Compound	Space group	Case	Method	Remark	Result
AlN(10-10):NH2,H (one NH2 per top Al, one H per top N) with 1.1 NH2 nm⁻² → Br	-	reaction NH2(surface) + HBr(g) → Br(surface) + NH3(g), in-plane supercell area: 0.93 nm2	HSE06//r²SCAN+rVV10	not checked against measurements	mean reaction energy between zero coverage and this coverage -0.96 eV
polar Pca2₁ phase of Hf0.25Zr0.75O2 with 3.12 cat.% Ba and compensating vacancies on 1.56% of O sites	-	stress-free, one SQS (Zr24Hf7BaO63), homogeneous switching, polar layers become spacers and spacers become polar	r²SCAN+rVV10	-	average volume per cation in the transition-state structure 34.23 Å³; calculated electronic band gap (at the transition state) 4.27 eV
gas-phase reaction of RuCl4 with CH3CH(CH3)OH to form Ru(CH3CH(CH3)O)Cl3 by proton transfer and HCl elimination	-	-	PBE0-D3(BJ)//ωB97X-D3(BJ)	the same calculation in ωB97M-V missed its lab check on activation energies; the saddle lies below the separated products; a ground state's spin is unsure	activation enthalpy at 298 K relative to the separated reactants on the singlet surface -1.7 kJ mol⁻¹
ferroelectric orthorhombic (Pca2_1) HfO2(111) sandwiched between short-circuited Cr(111) electrodes	-	monodomain film of 6 cation layers, body-centered cubic chromium strained to match it, abrupt interfaces, cubic fluorite as the nonpolar reference	PBEsol with a finer k-mesh on r²SCAN+rVV10 geometries	the same calculation in HSE06 missed its lab check; the electrode is strained by up to 5.6%; sensitive to spin	electron Schottky barrier height with polarization pointing away from the interface 1.17 eV; Schottky barrier for electrons Φ_Bn (P toward the contact) 1.58 eV; hole barrier height for polarization directed away from the interface 3.24 eV; p-type SBH (polarization into the interface) 2.84 eV
gas-phase reaction TaH3Cl2 + H2 → TaH4Cl + HCl	-	-	ωB97M-V//ωB97X-D3(BJ)	this method missed its lab check on transition metals' reaction enthalpies	298 K reaction enthalpy 190.6 kJ mol⁻¹; ΔG of reaction at 100 °C and 1 bar 179.3 kJ mol⁻¹; ΔG of reaction at 200 °C and 1 bar 176.3 kJ mol⁻¹; ΔG of reaction at 300 °C and 1 bar 173.5 kJ mol⁻¹; ΔG of reaction at 400 °C and 1 bar 170.7 kJ mol⁻¹
amorphous InGaZnO4 of low density (4.75 g/cm³)	-	O atom (neighbours Ga at 1.83 Å (which has 4 O), Ga at 1.87 Å (4 O), In at 2.36 Å (6 O)), defect-free, quenched sample 8, rearranged to a lower form, 1 eV broadening, energy scale calibrated to ZnO's measured peak	LAK with a full core hole on r²SCAN geometries	such values missed their lab check; a learned potential made the glass	O K-edge XANES onset energy at σ = 0.25 Mb 531.65 eV; O K-edge absorption centroid position in the 528–548 eV window 538.38 eV; O K-edge XAS peak position (1st of 2 peaks) 534.1 eV; position of the 2nd of 2 oxygen K-edge absorption peaks 540.4 eV
amorphous 2:1:3 indium-gallium-zinc oxide	-	O atom (bonded to 1 In and 3 Zn; to 1 In and 4 Zn without the defect; 3.96 Å from the defect) at an O vacancy (charge +2; the missing O was bonded to 1 Ga and 3 Zn; nearest metals Zn at 2.2 Å, Ga at 2.2 Å, Zn at 2.2 Å, Zn at 2.6 Å and Ga at 3.2 Å)	LAK on r²SCAN geometries	such values missed their lab check; a learned potential made the glass; includes a lasting rearrangement of the glass	¹⁷O quadrupolar coupling constant C_Q 1.74 MHz
4H-silicon carbide	-	Fe_{C} defect, off-center Fe_C at the k site of the 4H polytype, +2 charge state with 2 unpaired electrons	PBEsol (partly with r²SCAN force constants) + T-matrix	not checked against measurements; the defect's scattering is probably a little low; a charged defect's resonance can depend on the cell's size; leaves out scattering by the defect's spin or reorientation; from a small supercell, whose images affect the defect strongly; rough, as it relaxed to another structure than r2SCAN's; that move may be an artifact of one k-point; sensitive to a small gap between the defect's levels	lowest phonon scattering resonance frequency (sharp or broad) from phase-shift analysis 3.5 THz
F interface diffusion at the Mo(110) ∥ TiN(111) CSL interface (Ti termination)	-	commensurate 14:13 interface supercell, rotated 0.8°, TiN strained 0.2%/-2.7%	PBEsol	the same calculation in r2SCAN missed its lab check; an idealized interface	E(substitutional F) − E(most stable F state there) 1.20 eV; energy penalty for interstitial occupancy by F relative to its most stable state there 0.00 eV
α-cristobalite SiO2(101) with 4.9 single silanols per nm²	-	etch step (*CH2)SiF3 + HF(g) + NH3(g) → *CH3 + NH3(g) + SiF4(g) (HF breaking the last Si-C back bond, with NH3 as the proton's relay), 1.63 nm² cell	HSE06-D3(BJ)//r²SCAN+rVV10	not checked against measurements	ΔE (separated reactants → separated products) -0.90 eV; E(separated products) − E(separated reactants) at the best site found -0.95 eV; adsorbed product complex energy with respect to the isolated reactants -1.57 eV; E_des (both gaseous products together) 0.66 eV
the reaction CH3CH2OH* → CH2CH2OH* + H* on Ru(0001) precovered with 1.9 (MeCp) per nm²	-	1.59 nm² cell	RPBE//rev-vdW-DF2	the clean surface's cell may differ in width	change in apparent activation energy relative to the clean surface, both measured from the gas phase 0.52 eV
4H-SiC with a nitrided SiO2 dielectric on its polar faces	-	N atom (bonded to 1 H at 1.02 Å and 3 Si at 1.87 to 1.94 Å; bonded to the added H; 1.0 Å into the 4H-SiC from the interface at the C face (000-1) of 4H-SiC) at interstitial H (charge +1; at the interface at the C face (000-1) of 4H-SiC) in a stack	HSE06	one small model of the interface	ground-state intrinsic atomic orbital (IAO) charge on the nitrogen atom -0.84 e
the reaction CH3OH* → CH2OH* + H* on Rh(111) precovered with 2.5 Me-amd per nm²	-	1.57 nm² cell, Me-amd: N,N'-dimethylacetamidinate	harmonic transition-state theory on RPBE//rev-vdW-DF2	any barrier to entering the layer is left out	log10 of the unblocked reaction probability per gas-surface encounter at 300 °C (no blocking by the layer) -12.7
zinc-blende indium phosphide	-	Cr_{In} defect, neutral defect with 3 unpaired electrons, concentration 1 × 10²⁰ cm⁻³	PBEsol (partly with r²SCAN force constants) + T-matrix and Boltzmann transport	the same calculation in r2SCAN missed its lab check; leaves out scattering by the defect's spin or reorientation; rough, as its electronic state depends on the k-points; sensitive to a small gap between the defect's levels	lattice thermal conductivity (T = 300 K, boundary mean free path Λ_b = 20 nm) 3.11 W/(m·K); lattice thermal conductivity (T = 300 K, boundary mean free path Λ_b = 100 nm) 5.49 W/(m·K); lattice thermal conductivity (T = 300 K, boundary mean free path Λ_b = 1000 nm) 7.71 W/(m·K)
amorphous gallium-zinc oxide (2:1 Ga:Zn)	-	O atom (bonded to 1 Ga and 3 Zn; 3.50 Å from the defect) at interstitial H (charge -1; as a hydroxyl; nearest metals Ga at 2.4 Å, Ga at 2.6 Å, Ga at 2.8 Å, Ga at 2.9 Å and Ga at 3.1 Å)	r²SCAN	such values missed their lab check; a learned potential made the glass; metals trap two of the electrons	¹⁷O quadrupolar coupling constant C_Q -3.45 MHz; η (EFG) 0.47
adsorbed SiHCl3 on the mixed Ru/Si-terminated (110) surface of CsCl-type RuSi with a precoverage of 12.3 O atoms per nm²	-	periodic surface cell of 0.97 square nanometres	rev-vdW-DF2	the surface itself rearranges; the layer rearranges into a lower form than its reference; the layer has a lower arrangement that the search missed; the search may have missed a lower arrangement of the layer; may include a further rebuilding of the surface	max. Cl-Si bond length (adsorbate) 2.06 Å; intramolecular Si–H bond length of the adsorbed species 1.47 Å
tetragonal BaTiO3(001) thin film (space group P4mm) with vanadium (001) top and bottom electrodes shorted together	-	17 cation planes thick, ending in BaO, bcc V strained to fit the film, started as one domain, polarity named as it started	LDA on r²SCAN+rVV10 geometries	the same calculation in HSE06 missed its lab check; the electrode is strained by up to 5.9%; the film split into two opposed domains, so its polarization and field are only means; carriers spilled into the film in r2SCAN+rVV10, so barriers and fields reflect a pinned band edge, not the interface; rough, as the potential in the film isn't linear	electron Schottky barrier height with polarization pointing away from the interface -0.46 eV; Schottky barrier for electrons Φ_Bn (P toward the contact) -0.48 eV; hole barrier height for polarization directed away from the interface 2.17 eV; p-type SBH (polarization into the interface) 2.19 eV
the gas-phase protolysis W(OH)2Cl4 + H2O → W(OH)3Cl3 + HCl	-	-	ωB97X-D3(BJ)	-	entropy of reaction at 298 K and 1 bar -0.9 J/(mol K); reaction zero-point energy change ΔE_ZPE -5.9 kJ mol⁻¹
an adatom of In on free-standing monolayer GaS	-	-	rev-vdW-DF2	not checked against measurements	binding energy of the free neutral atom to the sheet (positive if bound) 0.97 eV
ordered Hf0.5Zr0.5O2	Pc, monoclinic	F_{O}-La_{Zr}, polar orthorhombic phase, Hf and Zr in alternate (001) planes, charge -1, spin 1/2, on the O site with 1 Hf and 2 Zr at a mean 2.11 Å, about C1 symmetry, nucleus: Zr with 6 O at 2.11 to 2.42 Å and 1 F at 2.17 Å, with the most spin	PBEsol on HSE06 geometries	hardly checked against measurements for such a metal; this charge is never the stable one; the orbital term is left out, and may be large; the isotropic part lacks core polarization	⁹¹Zr dipolar hyperfine term T (A∥ = a_iso + 2T) -11.2 MHz
cubic boron nitride	-	S_{N}-Vac_{B}, charge -2, atom: S with 3 B at 1.79 Å, part of the defect	r²SCAN ΔSCF	such values missed their lab check, which had only other elements	ΔE_B(S 2p) relative to S_N (q = +1) -3.86 eV; initial-state term of ΔE_B(S 2p) (reference: S on the N site, defect charge +1) -3.92 eV; S 2p XPS shift due to final-state effects (referenced to sulfur substituting for nitrogen in the +1 charge state) 0.06 eV
amorphous 5:1:3 indium-gallium-zinc oxide	-	O atom (neighbours Ga at 1.89 Å (which has 5 O), In at 2.11 Å (4 O), In at 2.42 Å (6 O), In at 2.61 Å (6 O); 2.82 Å from the defect) at an O vacancy with one H 2.5 Å away (charge -1; as H on metal; the missing O was bonded to 2 In, 1 Ga and 1 Zn; the metals nearest to the vacant site are In at 1.8 Å, In at 1.9 Å, In at 2.7 Å, In at 3.3 Å and Ga at 3.6 Å)	LAK ΔSCF on r²SCAN geometries	not checked against measurements; a learned potential made the glass; it may ionize in a larger cell; metals trap two of the electrons, and in HSE06 such forms are almost never as stable as charge +1; without the cell's charged background, about 0.2 eV higher per unit of positive charge	O 1s core-level binding energy shift relative to the O average in the defect-free film -1.14 eV
fluorinated (-111)-oriented slab of monoclinic HfO2 with 18.3 × 10¹⁴ fluorine atoms per cm²	-	ligand transfer F* + HBr → Br* + HF, which hands Br to a top Hf atom (originally bonded to 5 F and 3 O), in-plane supercell area: 1.31 nm2	rev-vdW-DF2//r²SCAN+rVV10	r2SCAN+rVV10 missed its lab check on barriers; a higher saddle may lie on the way; a lower path may exist; a surface atom is also pulled from its site; other bonds change too; the product has a lower form; the saddle covers only part of the step; the starting site has a lower form; the surface is metastable, as it has a lower form	overall activation energy with desorption included, taken as the largest climb from any state to a later one 0.93 eV
a shorted capacitor of tetragonal (P4mm) BaTiO3 (001) on SrO-ended SrRuO3(001) and under Pd(001)	-	17 cation planes thick, ending in TiO2, cubic perovskite SrRuO3 and fcc Pd strained to fit the film, abrupt single-domain model, polarized away from the top interface, reached by spontaneous reversal from the opposite polarity, at the interface that the polarization points away from	r²SCAN+rVV10	not checked against measurements	film–electrode spacing, measured from the outermost cations to the first electrode plane 2.21 Å; buckling of the interfacial electrode plane 0.00 Å; σ_Bader (electrode half next to the interface) 0.71 e/nm²; mean O Bader charge (outermost O sites of the film) -1.18 e; max. height of film O above the film's terminating cation layer 0.09 Å